Relaxed structures from a DFT study of these cases:
- WOCl4 adsorbed on a full inhibitor layer of butanethiol (bound by BuSH → C4H9S* + ½ H2; 5.6 per nm²) on bare TiN(100)
- the reaction [C4H9S]* + WOCl4 → Cl* + [C4H9S]WOCl3 at a full inhibitor layer of butanethiol (bound by BuSH → C4H9S* + ½ H2; 5.6 per nm²) on bare TiN(100)
- WOCl4 adsorbed on a full inhibitor layer of butanethiol (bound by BuSH → C4H9S* + ½ H2; 5.6 per nm²), less one molecule per cell, on bare TiN(100)
- the reaction [C4H9S]* + WOCl4 → Cl* + [C4H9S]WOCl3* at a full inhibitor layer of butanethiol (bound by BuSH → C4H9S* + ½ H2; 5.6 per nm²), less one molecule per cell, on bare TiN(100)
- the reaction WOCl4 → WOCl3* + Cl* at a full inhibitor layer of butanethiol (bound by BuSH → C4H9S* + ½ H2; 5.6 per nm²), less one molecule per cell, on bare TiN(100)

They can include metastable forms and reference structures, such as a clean host or a free molecule. Learned potentials proposed many of the starting structures, and made any amorphous part.

A slab (C36ClH81N80S9Ti80), relaxed in r2SCAN+rVV10 with the first 80 atoms held:
287
Lattice="13.3585 0 0 0 13.3585 0 0 0 32.5" pbc="T T F"
N 0 0 6
N 6.679 0 6
Ti 4.676 0.668 6
Ti 11.355 0.668 6
N 2.672 1.336 6
N 9.351 1.336 6
Ti 0.668 2.004 6
Ti 7.347 2.004 6
N 5.343 2.672 6
N 12.023 2.672 6
Ti 3.34 3.34 6
Ti 10.019 3.34 6
N 1.336 4.008 6
N 8.015 4.008 6
Ti 6.011 4.676 6
Ti 12.691 4.676 6
N 4.008 5.343 6
N 10.687 5.343 6
Ti 2.004 6.011 6
Ti 8.683 6.011 6
N 0 6.679 6
N 6.679 6.679 6
Ti 4.676 7.347 6
Ti 11.355 7.347 6
N 2.672 8.015 6
N 9.351 8.015 6
Ti 0.668 8.683 6
Ti 7.347 8.683 6
N 5.343 9.351 6
N 12.023 9.351 6
Ti 3.34 10.019 6
Ti 10.019 10.019 6
N 1.336 10.687 6
N 8.015 10.687 6
Ti 6.011 11.355 6
Ti 12.691 11.355 6
N 4.008 12.023 6
N 10.687 12.023 6
Ti 2.004 12.691 6
Ti 8.683 12.691 6
Ti 0 0 8.112
Ti 6.679 0 8.112
N 4.676 0.668 8.112
N 11.355 0.668 8.112
Ti 2.672 1.336 8.112
Ti 9.351 1.336 8.112
N 0.668 2.004 8.112
N 7.347 2.004 8.112
Ti 5.343 2.672 8.112
Ti 12.023 2.672 8.112
N 3.34 3.34 8.112
N 10.019 3.34 8.112
Ti 1.336 4.008 8.112
Ti 8.015 4.008 8.112
N 6.011 4.676 8.112
N 12.691 4.676 8.112
Ti 4.008 5.343 8.112
Ti 10.687 5.343 8.112
N 2.004 6.011 8.112
N 8.683 6.011 8.112
Ti 0 6.679 8.112
Ti 6.679 6.679 8.112
N 4.676 7.347 8.112
N 11.355 7.347 8.112
Ti 2.672 8.015 8.112
Ti 9.351 8.015 8.112
N 0.668 8.683 8.112
N 7.347 8.683 8.112
Ti 5.343 9.351 8.112
Ti 12.023 9.351 8.112
N 3.34 10.019 8.112
N 10.019 10.019 8.112
Ti 1.336 10.687 8.112
Ti 8.015 10.687 8.112
N 6.011 11.355 8.112
N 12.691 11.355 8.112
Ti 4.008 12.023 8.112
Ti 10.687 12.023 8.112
N 2.004 12.691 8.112
N 8.683 12.691 8.112
N 6.685 0.008 10.246
Ti 4.684 0.648 10.234
Ti 11.38 0.638 10.237
N 9.359 1.334 10.245
Ti 0.664 1.96 10.223
Ti 7.34 2.005 10.222
Ti 3.351 3.345 10.218
Ti 10.022 3.335 10.236
N 1.335 3.999 10.249
Ti 6.022 4.667 10.238
Ti 12.693 4.688 10.237
N 10.687 5.336 10.244
Ti 1.99 6.022 10.219
Ti 8.686 6.011 10.212
N 6.677 6.681 10.242
Ti 11.343 7.339 10.218
Ti 4.665 7.359 10.215
N 9.347 8.015 10.243
Ti 0.667 8.665 10.25
Ti 7.357 8.684 10.23
Ti 3.324 10.016 10.241
Ti 10.019 10.018 10.22
N 8.014 10.688 10.241
Ti 6.011 11.373 10.218
Ti 12.686 11.388 10.24
N 10.677 12.017 10.247
Ti 8.681 12.693 10.229
N 2.686 1.335 10.257
N 5.343 2.668 10.272
N 12.027 2.665 10.264
N 8.018 4.005 10.265
N 4.011 5.35 10.26
N 13.349 6.678 10.25
N 2.666 8.013 10.273
N 5.342 9.362 10.268
N 12.026 9.353 10.251
N 1.326 10.688 10.267
N 4.002 12.012 10.282
Ti 2 12.703 10.253
N 0.005 13.35 10.3
Ti 9.359 1.34 12.236
N 0.719 1.99 12.23
Ti 1.341 4.017 12.242
Ti 6.686 6.69 12.242
Ti 12.011 9.337 12.246
Ti 8.016 10.683 12.245
N 6.063 11.39 12.244
N 4.689 0.63 12.281
N 11.321 0.626 12.301
N 7.375 2.025 12.295
Ti 5.335 2.673 12.315
N 3.355 3.398 12.258
Ti 10.68 5.328 12.252
N 1.957 5.979 12.256
N 8.671 6.007 12.264
N 11.337 7.346 12.277
N 4.72 7.395 12.252
Ti 2.665 7.972 12.347
N 3.269 9.983 12.286
N 10.006 9.998 12.288
N 12.629 11.343 12.274
N 2.044 12.737 12.329
N 8.663 12.7 12.316
Ti 2.699 1.333 12.444
Ti 12.042 2.658 12.382
N 10.048 3.323 12.356
N 6 4.682 12.354
N 12.688 4.658 12.364
Ti 4.027 5.363 12.402
N 0.662 8.684 12.392
N 7.343 8.69 12.364
Ti 5.333 9.366 12.398
Ti 1.34 10.701 12.391
Ti 4.043 11.978 12.382
Ti 6.684 0.036 12.497
Ti 8.016 4.014 12.451
Ti 13.336 6.669 12.505
Ti 9.361 7.996 12.463
Ti 10.669 12.008 12.484
Ti 13.347 0.004 12.634
S 4.978 10.622 14.528
S 12.882 1.846 14.551
S 3.174 2.184 14.623
S 3.818 6.507 14.561
S 1.018 11.661 14.617
H 7.388 6.656 14.747
H 8.766 10.156 14.677
S 6.355 0.423 14.799
Cl 8.146 4.173 14.765
S 13.217 6.86 14.841
S 9.55 7.722 14.796
S 10.472 11.845 14.825
H 12.531 10.126 14.906
H 8.054 11.794 14.903
H 8.395 1.683 15.002
H 11.381 5.276 14.992
H 7.255 8.365 15.222
H 2.92 9.566 15.22
C 8.85 11.11 15.22
H 10.822 0.925 15.405
H 2.003 5.134 15.374
C 7.836 7.449 15.364
H 0.705 9.477 15.487
C 0.071 10.368 15.486
H 12.89 4.601 15.625
C 12.263 5.499 15.607
C 7.835 1.029 15.675
C 3.865 9.81 15.715
H 2.027 0.461 15.831
C 11.55 1.648 15.776
C 2.932 5.516 15.808
H 8.472 0.178 15.928
H 11.057 2.619 15.879
H 3.784 0.339 16.026
C 2.939 1.033 16.011
H 3.568 4.656 16.028
H 4.34 8.86 15.974
H 5.944 5.968 16.629
H 6.736 2.588 16.663
H 6.886 9.76 16.704
C 8.757 10.839 16.721
H 2.962 11.483 16.727
C 7.822 6.987 16.813
H 1.958 7.14 16.808
H 12.725 0.269 16.917
C 7.436 1.791 16.932
H 8.44 6.087 16.894
H 11.16 6.772 16.924
C 13.022 10.718 16.907
H 6.727 11.478 16.945
H 12.302 11.54 16.885
C 11.809 5.895 17.003
H 11.564 9.149 16.958
H 9.395 9.98 16.963
C 3.633 10.652 16.965
C 12.143 1.18 17.096
H 10.218 4.452 17.106
C 2.647 6.327 17.059
H 2.019 2.547 17.213
C 7.337 10.612 17.221
C 2.832 1.817 17.308
H 8.334 2.287 17.322
C 6.416 6.682 17.312
H 5.808 7.595 17.265
H 4.58 11.096 17.292
H 9.183 11.696 17.257
H 3.574 6.793 17.412
H 8.291 7.753 17.441
H 12.858 1.928 17.462
H 3.751 2.395 17.469
H 0.536 11.06 17.474
H 5.95 0.395 17.611
H 12.678 6.2 17.596
H 13.117 8.686 17.604
C 12.391 9.506 17.584
C 11.068 4.773 17.72
H 10.398 0.143 17.784
H 11.729 3.904 17.815
H 1.167 4.953 17.807
H 2.129 9.333 17.772
C 6.83 0.909 18.015
C 3.058 9.811 18.103
C 11.087 0.908 18.159
C 2.056 5.476 18.178
H 7.549 0.125 18.284
H 1.683 0.303 18.303
H 10.487 1.812 18.319
H 3.753 8.992 18.322
C 2.57 0.915 18.507
H 2.772 4.694 18.455
H 3.404 0.215 18.625
C 6.412 6.128 18.73
C 7.286 10.387 18.726
H 6.989 5.2 18.783
H 5.709 2.474 19.009
H 9.897 6.048 19.024
H 7.886 9.52 19.017
C 11.895 9.802 18.99
H 11.134 10.588 18.98
C 10.58 5.198 19.099
H 5.398 5.909 19.072
H 6.263 10.213 19.069
H 0.964 7.077 19.156
H 2.069 11.403 19.2
C 6.441 1.701 19.255
H 7.677 11.252 19.268
H 12.309 12.913 19.329
C 1.7 6.307 19.404
H 6.857 6.836 19.434
C 2.803 10.613 19.371
C 11.709 0.456 19.473
H 11.452 8.916 19.452
H 10.051 4.388 19.606
H 12.712 10.141 19.634
H 7.31 2.201 19.692
H 1.519 2.392 19.693
H 11.418 5.5 19.733
H 3.721 11.092 19.723
C 2.363 1.705 19.792
H 2.583 6.816 19.799
H 12.367 1.229 19.878
H 6.003 1.058 20.022
H 3.247 2.301 20.032
H 10.95 0.235 20.226
H 1.284 5.69 20.203
H 2.428 9.975 20.174
H 2.162 1.048 20.641

A molecule (C4Cl3H9OSW), relaxed in r2SCAN+rVV10:
19
C4Cl3H9OSW
C -0.041 1.244 2.701
C -0.961 0.734 1.601
C -0.233 0.59 0.267
C -1.162 0.081 -0.819
S -0.421 -0.049 -2.482
H 0.8 0.565 2.853
H 0.367 2.224 2.446
H -0.57 1.34 3.65
H -1.811 1.415 1.481
H -1.381 -0.236 1.888
H 0.187 1.554 -0.035
H 0.61 -0.095 0.386
H -2.001 0.765 -0.966
H -1.56 -0.908 -0.576
W 1.392 -1.524 -2.403
O 2.497 -0.907 -1.299
Cl 2.214 -3.461 -3.335
Cl 0.16 -2.832 -0.969
Cl 1.915 -0.5 -4.391

A slab (C36Cl4H81N80OS9Ti80W), relaxed in r2SCAN+rVV10 with the first 80 atoms held:
292
Lattice="13.3585 0 0 0 13.3585 0 0 0 30" pbc="T T F"
N 0 0 6
N 6.679 0 6
Ti 4.676 0.668 6
Ti 11.355 0.668 6
N 2.672 1.336 6
N 9.351 1.336 6
Ti 0.668 2.004 6
Ti 7.347 2.004 6
N 5.343 2.672 6
N 12.023 2.672 6
Ti 3.34 3.34 6
Ti 10.019 3.34 6
N 1.336 4.008 6
N 8.015 4.008 6
Ti 6.011 4.676 6
Ti 12.691 4.676 6
N 4.008 5.343 6
N 10.687 5.343 6
Ti 2.004 6.011 6
Ti 8.683 6.011 6
N 0 6.679 6
N 6.679 6.679 6
Ti 4.676 7.347 6
Ti 11.355 7.347 6
N 2.672 8.015 6
N 9.351 8.015 6
Ti 0.668 8.683 6
Ti 7.347 8.683 6
N 5.343 9.351 6
N 12.023 9.351 6
Ti 3.34 10.019 6
Ti 10.019 10.019 6
N 1.336 10.687 6
N 8.015 10.687 6
Ti 6.011 11.355 6
Ti 12.691 11.355 6
N 4.008 12.023 6
N 10.687 12.023 6
Ti 2.004 12.691 6
Ti 8.683 12.691 6
Ti 0 0 8.112
Ti 6.679 0 8.112
N 4.676 0.668 8.112
N 11.355 0.668 8.112
Ti 2.672 1.336 8.112
Ti 9.351 1.336 8.112
N 0.668 2.004 8.112
N 7.347 2.004 8.112
Ti 5.343 2.672 8.112
Ti 12.023 2.672 8.112
N 3.34 3.34 8.112
N 10.019 3.34 8.112
Ti 1.336 4.008 8.112
Ti 8.015 4.008 8.112
N 6.011 4.676 8.112
N 12.691 4.676 8.112
Ti 4.008 5.343 8.112
Ti 10.687 5.343 8.112
N 2.004 6.011 8.112
N 8.683 6.011 8.112
Ti 0 6.679 8.112
Ti 6.679 6.679 8.112
N 4.676 7.347 8.112
N 11.355 7.347 8.112
Ti 2.672 8.015 8.112
Ti 9.351 8.015 8.112
N 0.668 8.683 8.112
N 7.347 8.683 8.112
Ti 5.343 9.351 8.112
Ti 12.023 9.351 8.112
N 3.34 10.019 8.112
N 10.019 10.019 8.112
Ti 1.336 10.687 8.112
Ti 8.015 10.687 8.112
N 6.011 11.355 8.112
N 12.691 11.355 8.112
Ti 4.008 12.023 8.112
Ti 10.687 12.023 8.112
N 2.004 12.691 8.112
N 8.683 12.691 8.112
Ti 4.694 0.655 10.214
Ti 11.374 0.671 10.217
N 2.678 1.337 10.236
Ti 0.652 1.997 10.209
Ti 7.363 2.023 10.241
Ti 10.022 3.321 10.245
Ti 5.996 4.661 10.245
Ti 12.7 4.687 10.221
N 10.681 5.347 10.24
Ti 1.98 6.004 10.241
Ti 8.664 6.026 10.21
Ti 4.683 7.335 10.239
Ti 11.337 7.373 10.222
Ti 0.678 8.689 10.223
Ti 7.329 8.678 10.237
Ti 3.331 10 10.233
Ti 10.024 10.034 10.22
Ti 12.676 11.344 10.232
Ti 6.028 11.358 10.222
Ti 2.019 12.666 10.203
Ti 8.673 12.699 10.246
N 6.685 0.013 10.269
N 9.361 1.331 10.278
N 5.342 2.665 10.274
N 12.025 2.681 10.26
Ti 3.339 3.361 10.253
N 1.328 4 10.276
N 8.016 4.016 10.277
N 3.993 5.346 10.282
N 6.672 6.668 10.275
N 13.343 6.692 10.267
N 2.674 7.998 10.274
N 9.337 8.032 10.263
N 5.336 9.353 10.269
N 12.025 9.35 10.265
N 1.331 10.686 10.264
N 8.02 10.683 10.269
N 4.019 12.004 10.258
N 10.682 12.037 10.269
N 0.012 13.341 10.262
N 4.621 0.618 12.248
N 11.447 0.694 12.243
Ti 2.692 1.334 12.215
N 0.712 1.934 12.24
Ti 10.678 5.349 12.223
N 8.726 6.057 12.236
N 10.078 10.059 12.249
N 2.08 12.698 12.219
N 7.423 2.04 12.294
N 5.936 4.639 12.308
N 12.649 4.747 12.282
N 1.904 5.979 12.298
N 11.275 7.342 12.282
N 4.727 7.374 12.27
N 0.72 8.71 12.258
N 7.275 8.651 12.297
N 3.271 9.978 12.292
N 12.627 11.328 12.296
N 6.075 11.387 12.251
N 8.616 12.666 12.297
Ti 6.669 0.04 12.374
Ti 9.389 1.336 12.39
Ti 5.346 2.665 12.391
Ti 12.058 2.665 12.375
N 3.324 3.328 12.438
N 10.036 3.346 12.419
Ti 1.272 4 12.37
Ti 8.026 4.023 12.395
Ti 3.974 5.332 12.404
Ti 6.693 6.647 12.385
Ti 13.326 6.722 12.374
Ti 2.684 7.981 12.375
Ti 9.329 8.059 12.372
Ti 12.032 9.338 12.379
Ti 5.338 9.365 12.381
Ti 1.333 10.706 12.374
Ti 8.026 10.683 12.377
Ti 4.032 11.981 12.361
Ti 10.684 12.054 12.381
Ti 0.035 13.318 12.37
S 10.281 0.125 14.485
S 6.062 1.472 14.519
S 13.297 3.009 14.512
S 7.674 5.413 14.529
S 3.604 6.69 14.521
S 12.936 8.165 14.538
S 8.933 9.496 14.501
S 4.931 10.78 14.497
S 0.975 12.165 14.477
H 3.962 0.319 14.75
H 12.01 4.995 14.904
H 2.764 9.92 15.141
H 8.067 12.746 15.132
H 10.38 3.199 15.224
H 1.428 5.86 15.163
H 6.759 8.697 15.191
H 12.157 11.434 15.221
H 3.469 2.749 15.259
H 5.537 4.575 15.27
H 10.749 7.406 15.261
C 4.591 0.914 15.427
C 12.286 4.132 15.522
C 2.386 5.989 15.682
C 7.715 8.867 15.697
C 3.713 10.094 15.662
C 13.12 11.616 15.712
C 9.011 12.927 15.657
C 6.501 4.747 15.758
C 11.707 7.595 15.76
C 3.787 2.048 16.045
H 2.748 4.998 15.971
H 8.082 7.894 16.033
H 4.095 9.117 15.97
H 1.914 1.001 16.057
C 11.048 3.424 16.062
H 6.886 3.773 16.073
H 0.119 10.659 16.099
H 9.348 11.968 16.06
H 4.937 0.225 16.202
H 12.073 6.648 16.156
H 8.464 1.535 16.322
H 12.921 4.497 16.333
H 12.629 0.234 16.398
H 11.35 2.456 16.475
H 11.112 9.518 16.528
H 7.124 10.769 16.509
H 3.021 11.928 16.538
H 5.948 6.644 16.594
H 1.841 7.857 16.579
H 4.42 2.611 16.738
C 8.843 0.604 16.758
C 2.563 1.506 16.779
H 1.43 3.342 16.801
H 10.099 5.234 16.767
C 12.988 12.648 16.823
C 6.359 5.69 16.942
C 2.235 6.888 16.901
C 11.541 8.584 16.905
C 7.553 9.827 16.868
C 3.52 11.008 16.862
C 10.296 4.218 17.131
H 9.826 0.835 17.183
H 0.62 12.853 17.242
H 9.313 3.756 17.269
H 7.355 5.904 17.35
H 3.227 7.077 17.328
H 12.53 8.828 17.31
H 8.543 10.066 17.276
H 4.499 11.303 17.257
H 2.89 0.747 17.497
C 1.782 2.586 17.505
H 11.067 11.977 17.527
H 6.929 13.272 17.468
H 0.335 6.125 17.558
H 9.677 7.777 17.625
H 5.694 9.005 17.571
H 1.742 10.027 17.574
H 4.471 4.934 17.666
C 7.921 0.142 17.877
C 12.061 12.188 17.94
H 0.908 2.175 18.017
C 1.334 6.292 17.978
C 10.671 8.015 18.022
C 6.684 9.247 17.977
C 2.715 10.343 17.972
C 5.478 5.127 18.055
H 2.401 3.083 18.254
H 1.714 5.309 18.27
H 7.112 8.295 18.307
H 3.224 9.424 18.285
H 12.429 11.238 18.346
H 8.304 12.561 18.293
H 5.868 4.155 18.378
H 12.003 4.725 18.4
H 11.1 7.065 18.359
C 11.018 4.256 18.472
H 7.345 2.103 18.603
H 11.595 0.815 18.674
H 11.17 3.244 18.856
H 10.129 9.926 18.908
H 6.105 11.142 18.879
H 1.967 12.161 18.89
C 7.804 1.184 18.979
H 4.979 7.037 18.96
H 0.812 8.159 18.963
C 11.957 13.216 19.058
O 4.51 1.771 19.183
H 10.444 4.809 19.218
C 5.401 6.07 19.248
C 1.224 7.177 19.212
C 10.545 8.961 19.209
C 6.539 10.182 19.17
C 2.513 11.257 19.17
H 8.79 1.441 19.377
H 12.932 0.037 19.516
H 7.511 10.388 19.626
H 3.469 11.575 19.592
H 6.397 6.256 19.66
H 2.205 7.336 19.667
H 11.522 9.153 19.66
H 7.193 0.828 19.809
H 11.271 12.891 19.843
H 5.898 9.747 19.94
H 4.786 5.654 20.045
H 0.58 6.722 19.967
H 9.897 8.545 19.983
H 1.95 10.764 19.965
W 4.124 1.928 20.809
Cl 2.904 3.894 20.944
Cl 2.086 0.862 21.031
Cl 5.89 3.125 21.676
Cl 5.058 0.056 21.777

A slab (C36Cl4H81N80OS9Ti80W), relaxed in r2SCAN+rVV10 with the first 80 atoms held:
292
Lattice="13.3585 0 0 0 13.3585 0 0 0 30" pbc="T T F"
N 0 0 6
N 6.679 0 6
Ti 4.676 0.668 6
Ti 11.355 0.668 6
N 2.672 1.336 6
N 9.351 1.336 6
Ti 0.668 2.004 6
Ti 7.347 2.004 6
N 5.343 2.672 6
N 12.023 2.672 6
Ti 3.34 3.34 6
Ti 10.019 3.34 6
N 1.336 4.008 6
N 8.015 4.008 6
Ti 6.011 4.676 6
Ti 12.691 4.676 6
N 4.008 5.343 6
N 10.687 5.343 6
Ti 2.004 6.011 6
Ti 8.683 6.011 6
N 0 6.679 6
N 6.679 6.679 6
Ti 4.676 7.347 6
Ti 11.355 7.347 6
N 2.672 8.015 6
N 9.351 8.015 6
Ti 0.668 8.683 6
Ti 7.347 8.683 6
N 5.343 9.351 6
N 12.023 9.351 6
Ti 3.34 10.019 6
Ti 10.019 10.019 6
N 1.336 10.687 6
N 8.015 10.687 6
Ti 6.011 11.355 6
Ti 12.691 11.355 6
N 4.008 12.023 6
N 10.687 12.023 6
Ti 2.004 12.691 6
Ti 8.683 12.691 6
Ti 0 0 8.112
Ti 6.679 0 8.112
N 4.676 0.668 8.112
N 11.355 0.668 8.112
Ti 2.672 1.336 8.112
Ti 9.351 1.336 8.112
N 0.668 2.004 8.112
N 7.347 2.004 8.112
Ti 5.343 2.672 8.112
Ti 12.023 2.672 8.112
N 3.34 3.34 8.112
N 10.019 3.34 8.112
Ti 1.336 4.008 8.112
Ti 8.015 4.008 8.112
N 6.011 4.676 8.112
N 12.691 4.676 8.112
Ti 4.008 5.343 8.112
Ti 10.687 5.343 8.112
N 2.004 6.011 8.112
N 8.683 6.011 8.112
Ti 0 6.679 8.112
Ti 6.679 6.679 8.112
N 4.676 7.347 8.112
N 11.355 7.347 8.112
Ti 2.672 8.015 8.112
Ti 9.351 8.015 8.112
N 0.668 8.683 8.112
N 7.347 8.683 8.112
Ti 5.343 9.351 8.112
Ti 12.023 9.351 8.112
N 3.34 10.019 8.112
N 10.019 10.019 8.112
Ti 1.336 10.687 8.112
Ti 8.015 10.687 8.112
N 6.011 11.355 8.112
N 12.691 11.355 8.112
Ti 4.008 12.023 8.112
Ti 10.687 12.023 8.112
N 2.004 12.691 8.112
N 8.683 12.691 8.112
Ti 4.695 0.656 10.215
Ti 11.373 0.67 10.218
N 2.677 1.336 10.235
Ti 0.653 1.998 10.21
Ti 7.362 2.023 10.242
Ti 10.022 3.322 10.245
Ti 5.997 4.661 10.246
Ti 12.7 4.686 10.222
N 10.681 5.347 10.24
Ti 1.982 6.004 10.241
Ti 8.664 6.025 10.211
Ti 4.682 7.335 10.24
Ti 11.338 7.373 10.222
Ti 0.677 8.689 10.224
Ti 7.329 8.679 10.238
Ti 3.332 10.001 10.233
Ti 10.024 10.034 10.222
Ti 12.677 11.344 10.232
Ti 6.028 11.358 10.224
Ti 2.018 12.665 10.203
Ti 8.674 12.7 10.246
N 6.685 0.012 10.269
N 9.361 1.332 10.279
N 5.342 2.666 10.274
N 12.025 2.68 10.261
Ti 3.339 3.361 10.253
N 1.329 4.001 10.275
N 8.016 4.015 10.278
N 3.994 5.345 10.282
N 6.671 6.669 10.274
N 13.344 6.692 10.266
N 2.673 7.999 10.274
N 9.337 8.032 10.264
N 5.336 9.352 10.269
N 12.024 9.351 10.265
N 1.331 10.685 10.264
N 8.019 10.684 10.269
N 4.019 12.005 10.258
N 10.683 12.036 10.269
N 0.011 13.342 10.262
N 4.621 0.618 12.25
N 11.446 0.694 12.245
Ti 2.692 1.334 12.215
N 0.713 1.934 12.24
Ti 10.678 5.35 12.223
N 8.725 6.057 12.237
N 2.08 12.699 12.221
N 7.423 2.041 12.294
N 5.938 4.639 12.308
N 12.65 4.747 12.283
N 1.906 5.98 12.297
N 11.276 7.341 12.28
N 4.726 7.373 12.271
N 0.719 8.709 12.261
N 7.275 8.652 12.297
N 3.271 9.978 12.291
N 10.077 10.059 12.251
N 12.627 11.328 12.296
N 6.074 11.387 12.253
N 8.617 12.667 12.297
Ti 6.669 0.039 12.374
Ti 9.388 1.336 12.392
Ti 5.347 2.664 12.391
Ti 12.058 2.665 12.376
N 3.324 3.329 12.437
N 10.036 3.347 12.42
Ti 1.273 4 12.369
Ti 8.023 4.025 12.397
Ti 3.974 5.332 12.404
Ti 6.692 6.647 12.383
Ti 13.325 6.723 12.374
Ti 2.684 7.981 12.374
Ti 9.328 8.06 12.374
Ti 12.032 9.338 12.379
Ti 5.337 9.365 12.382
Ti 1.332 10.705 12.374
Ti 8.025 10.682 12.378
Ti 4.032 11.981 12.361
Ti 10.683 12.054 12.382
Ti 0.036 13.318 12.372
S 10.28 0.127 14.489
S 6.069 1.473 14.522
S 13.301 3.004 14.515
S 7.674 5.416 14.531
S 3.603 6.684 14.527
S 12.929 8.162 14.544
S 8.93 9.5 14.505
S 4.931 10.777 14.5
S 0.974 12.161 14.48
H 3.98 0.301 14.773
H 12.013 4.987 14.912
H 2.764 9.92 15.147
H 10.392 3.184 15.246
H 1.42 5.872 15.166
H 6.755 8.706 15.2
H 12.153 11.441 15.223
H 8.067 12.755 15.151
H 3.459 2.73 15.254
H 5.54 4.578 15.285
H 10.731 7.428 15.259
C 4.605 0.911 15.44
C 12.296 4.126 15.531
C 2.38 5.983 15.684
C 7.713 8.872 15.704
C 3.715 10.09 15.666
C 13.117 11.611 15.713
C 9.016 12.931 15.669
C 6.509 4.747 15.766
C 11.692 7.595 15.759
C 3.791 2.044 16.047
H 2.73 4.986 15.964
H 8.078 7.898 16.037
H 4.095 9.111 15.971
H 1.93 0.977 16.082
C 11.064 3.414 16.079
H 6.895 3.772 16.076
H 12.041 6.637 16.145
H 0.109 10.648 16.093
H 9.352 11.971 16.068
H 4.961 0.236 16.223
H 8.476 1.539 16.343
H 12.936 4.495 16.337
H 12.646 0.229 16.411
H 11.373 2.448 16.493
H 11.134 9.521 16.548
H 7.127 10.774 16.52
H 3.037 11.927 16.548
H 5.952 6.638 16.613
H 1.894 7.863 16.593
H 4.421 2.624 16.728
C 8.861 0.607 16.774
C 2.578 1.498 16.794
H 1.428 3.322 16.797
H 10.105 5.218 16.785
C 12.996 12.637 16.831
C 2.241 6.875 16.911
C 11.543 8.574 16.915
C 7.555 9.831 16.876
C 3.525 11.002 16.869
C 6.379 5.688 16.953
H 9.849 0.836 17.187
C 10.314 4.206 17.151
H 9.336 3.735 17.3
H 7.38 5.912 17.342
H 12.536 8.794 17.327
H 8.546 10.068 17.283
H 4.505 11.284 17.27
H 0.63 12.829 17.252
H 3.231 7.017 17.361
H 2.916 0.751 17.521
C 1.79 2.58 17.511
H 0.287 6.227 17.525
H 11.069 11.98 17.531
H 6.951 13.287 17.509
H 9.66 7.798 17.618
H 5.696 9.011 17.581
H 1.732 10.038 17.565
H 4.51 4.919 17.717
C 7.951 0.144 17.904
C 12.064 12.18 17.946
H 0.922 2.168 18.033
C 1.29 6.307 17.961
C 10.657 8.012 18.023
C 6.687 9.25 17.986
C 2.707 10.337 17.97
C 5.526 5.116 18.082
H 2.408 3.093 18.25
H 1.597 5.29 18.224
H 7.115 8.296 18.312
H 3.203 9.408 18.276
H 12.423 11.225 18.347
H 8.332 12.557 18.306
H 5.93 4.145 18.392
H 12.023 4.742 18.406
H 11.064 7.05 18.352
C 11.047 4.257 18.486
H 11.619 0.809 18.688
H 7.409 2.106 18.654
H 11.218 3.248 18.87
H 10.149 9.924 18.924
H 6.117 11.143 18.896
H 1.984 12.157 18.903
C 7.862 1.179 19.016
H 5.026 7.014 19.011
H 0.892 8.174 19.003
C 11.968 13.203 19.068
O 4.566 1.791 19.163
H 10.47 4.801 19.236
C 1.227 7.157 19.223
C 10.541 8.947 19.219
C 6.547 10.18 19.183
C 2.512 11.242 19.177
C 5.473 6.053 19.282
H 8.856 1.42 19.402
H 12.944 0.011 19.53
H 7.52 10.381 19.638
H 3.471 11.539 19.61
H 6.479 6.254 19.661
H 2.211 7.227 19.693
H 11.519 9.114 19.679
H 7.258 0.822 19.851
H 11.277 12.883 19.85
H 0.542 6.726 19.955
H 9.879 8.537 19.983
H 5.905 9.746 19.952
H 1.935 10.75 19.962
H 4.891 5.626 20.097
W 4.163 1.928 20.787
Cl 2.955 3.903 20.926
Cl 2.114 0.877 20.982
Cl 5.073 0.03 21.731
Cl 5.923 3.098 21.699
